Simulation summary

## perovskite SrTiO3 with 3 Ba for Sr in 4 formula units, lowest arrangement found, (001) film at +1% biaxial strain, space group Pmm2
r2SCAN+rVV10 results
remark: not checked against measurements; for one orientation of the dopants
Δr_max(O) from the ideal site: 0.05 Å

## gaseous Ta(NtBu)Br2⁻, singlet, anion of: dibromo(tert-butylimido)tantalum
B2GP-PLYP-D3(BJ)//ωB97X-D3(BJ) results
remark: a ground state's spin is unsure
electronic energy of the triplet state with respect to the singlet state: 0.18 eV

## amorphous SiO2 network averaging 1/6 OH group per Si atom (model stoichiometry Si36O75H6), one HF molecule, lowest-energy interstitial site of one cell, centre 2.51 Å from the nearest pristine host atom, shortest contact with the host H···O 1.81 Å
r2SCAN on r2SCAN+rVV10 geometries results
remark: not checked against measurements; the glass is a bond-switching model
binding energy of the dissolved species in the host (free gas as zero, negative if bound): -0.43 eV

## the reaction CH3N(CH3)CH2CHN(CH3)CH3* → CH3N(CH3)CHCHN(CH3)CH3* + H* on Ni-terminated δ-Ni2Si(100) (axes b < a < c)
r2SCAN+rVV10//rev-vdW-DF2 results
remark: the same calculation in rev-vdW-DF2 missed its lab check
activation energy from the adsorbed reactant: 1.02 eV

## wurtzite BeO (space group P63mc), Cl on O's site, charge +1, no free-carrier scattering, 1e20 defects/cm³
r2SCAN + T-matrix and Boltzmann transport results
remark: this method missed its lab check on dopants that give free carriers
mode-averaged phonon scattering rate at 3 THz due solely to defect-induced mass disorder: 0.26 ns⁻¹
mode-averaged phonon scattering rate at 4 THz due solely to defect-induced mass disorder: 0.92 ns⁻¹
mode-averaged phonon scattering rate at 6 THz due solely to defect-induced mass disorder: 7.3 ns⁻¹
mode-averaged phonon scattering rate at 8 THz due solely to defect-induced mass disorder: 45 ns⁻¹
mode-averaged phonon scattering rate at 12 THz due solely to defect-induced mass disorder: 47 ns⁻¹
mode-averaged phonon scattering rate at 16 THz due solely to defect-induced mass disorder: 55 ns⁻¹

## reaction of [MoOCl(OH)2(H2O)2] with H⁺ and Cl⁻ in water to give [MoOCl2(OH)(H2O)2] and H2O
ωB97M-V/SMD//B3LYP-D4 with 12 explicit outer waters results
remark: not checked against measurements, and ωB97M-V/SMD's mean absolute error on binding constants is 1.8 log units
log_10 K (25 °C): -0.5
standard molar Gibbs energy of reaction at 25 °C: 2.8 kJ/mol

## nitrided SiO2 on (110) silicon, Si atom (bonded to 1 H at 1.47 Å and 3 O at 1.61 to 1.62 Å; 6.1 Å into the amorphous SiO2 from the interface) in a stack
r2SCAN ΔSCF on HSE06 geometries results
remark: atoms' shifts narrowly missed their lab check; one small model of the interface; the frozen core made Si's shifts 12% too large in test molecules; includes this model's interface dipole
Si 2p BE shift (reference: mean Si⁰ peak position inside the Si layer): 3.31 eV

## TiO2 (rutile), (110) film at +3% biaxial strain, space group Ima2, the ideal rutile cell's axes a ≤ b
DFT (LDA) results
remark: the same calculation in PBEsol on the r2SCAN+rVV10 structure missed its lab check
electronic dielectric constant along a: 6.99
clamped-ion permittivity along the b axis: 6.99
ε∞ (E ∥ c): 8.38

## β-Si3N4(0001) surface with OH and NH densities of 6.0 and 6.0 nm⁻², respectively, tetrakis(ethylmethylamido)hafnium adsorbed, 1.50 nm² periodic slab model
r2SCAN+rVV10 results
remark: not checked against measurements; the slab has a lower form
molecular adsorption energy (negative if bound): -1.12 eV

## α-cristobalite SiO2(101) with 4.9 single silanols per nm², etch step (*O)3Si(NH2) + HF(g) → (*O)2SiF(NH2) + *OH (HF breaking the Si-O back bond), 1.63 nm² cell
transition-state theory on HSE06-D3(BJ)//r2SCAN+rVV10 results
remark: r2SCAN+rVV10 missed its lab check on barriers; a higher saddle may lie on the way
common logarithm of the rate in s⁻¹ per empty site for crossing the barrier from the gas at 1 Torr and 250 °C: -5.2
common logarithm of the rate in s⁻¹ per empty site for crossing the barrier from the gas at 1 Torr and 600 °C: -2.2
log base 10 of the per-second reaction rate constant of the adsorbed species at 25 °C: -13.3
log base 10 of the per-second reaction rate constant of the adsorbed species at 250 °C: -2.2
log base 10 of the per-second reaction rate constant of the adsorbed species at 600 °C: 3.8

## pair of neutral Li and Ga atoms in vacuum, lowest electronic state found, relative to the separated-atom limit
scalar-relativistic LDA results
remark: not checked against measurements
interatomic potential energy U(r) at r = 1.3 Å: 6.017 eV
interatomic potential energy U(r) at r = 1.4 Å: 4.047 eV
interatomic potential energy U(r) at r = 1.5 Å: 2.629 eV
interatomic potential energy U(r) at r = 1.6 Å: 1.611 eV
interatomic potential energy U(r) at r = 1.8 Å: 0.387 eV
interatomic potential energy U(r) at r = 2 Å: -0.341 eV

## cubic Ta (space group Im-3m), pulled along [111] under a steady isostatic pressure of 8 GPa, otherwise free to deform, stress and strain zeroed after pressurization
DFT-r2SCAN results
transverse strain ε_[1-10] under an applied tensile strain of 12.5%: -4.2 %
transverse strain ε_[1-10] under an applied tensile strain of 15%: -4.8 %
transverse strain ε_[1-10] under an applied tensile strain of 17.5%: -5.3 %
transverse strain ε_[1-10] under an applied tensile strain of 20%: -5.8 %

## loss of one H atom from adsorbed CH3NH to the Ru(0001) surface, leaving CH3N* and H*
optB88-vdW//rev-vdW-DF2 results
remark: the same calculation in rev-vdW-DF2 missed its lab check
activation energy from the adsorbed reactant: 0.67 eV

## α-Al2O3 (space group R-3c), gold interstitial, spin state with total moment 0 μB for defect charge +5 and 1 μB for defect charge +4
HISS results
remark: the same atoms are lower as another defect; one charge is never the lowest (negative U); an unsure charge correction; such values missed their lab check
vertical emission energy for radiative capture of an electron by the defect in charge state +5: 7.01 eV
vertical excitation energy from the VBM to the defect level, initial charge state +5: 2.43 eV

## MgI⁺ formation from gas-phase MgClI (e⁻ + MgClI → MgI⁺ + Cl + 2e⁻)
CCSD(T)//ωB97X-D3(BJ) results
remark: not checked against measurements
thermochemical onset at 0 K: 12.13 eV

## BaAg2Ge2 (space group I4/mmm), r2SCAN structure
r2SCAN + spin-orbit coupling + Boltzmann transport with a constant mean free path results
remark: not checked against measurements
relative resistivity change in a transverse magnetic field (orbital effect, averaged over three axes, B times mean free path of 100 T nm): 0.67 %
relative resistivity change in a transverse magnetic field (orbital effect, averaged over three axes, B times mean free path of 1000 T nm): 25 %
longitudinal orbital MR ratio [ρ(B) − ρ(0)]/ρ(0) at Bℓ = 100 T nm, three-axis mean: 0.27 %
longitudinal orbital MR ratio [ρ(B) − ρ(0)]/ρ(0) at Bℓ = 1000 T nm, three-axis mean: 10 %